Simulation summary

Task: estimate the r2SCAN on HSE06 geometries result for a substitutional Au impurity at the Si site in β-Si$_{3}$N$_{4}$ (charge 0, spin 1/2, about C1 symmetry, nucleus: N with 3 Si at 1.78 to 1.81 Å, 3.15 Å from the atom with the most spin) (remark: the ground state is unsure).
Answer: quadrupole coupling eQVzz/h of ¹⁴N -1.14 MHz and net spin on the atom (in its Voronoi cell) 0.024 electrons

Q: What does r2SCAN on HSE06 geometries give for a Co interstitial in wurtzite GaN (charge +2, spin 3/2, about C3v symmetry, nucleus: N with 4 Ga at 2.00 to 2.09 Å and 1 Co at 2.04 Å, 2.04 Å from the atom with the most spin, mean of 3 alike) (remark: the sign means little, as η is near 1)?
A: The quadrupole coupling eQVzz/h of ¹⁴N is -0.56 MHz.